Computed values

r²SCAN predicts that fcc Cu symmetric tilt Σ5 (310)/[001] GB with Ga solute (substituting for Cu 1.1 Å from the boundary plane, one solute atom per 0.81 nm²) (remark: this method missed its lab check) has a segregation energy relative to a substitutional site in bulk Cu (negative = favorable segregation) of -0.19 eV.